Calculated properties

crystal  symmetry  method  largest Cd–ligand distance in the first coordination shell [Å]
orthorhombic Sr2CdAsSb  Cmc2_1  HSE06  3.016